First-principles data

formula  symmetry  system  functional  remark  spin polarization P close to the Fermi level [%]
(110) tetragonal Fe2CoPd surface  P4/mmm, #123  film 3.8 angstroms in thickness  DFT (PBE)  doubtful  -60.59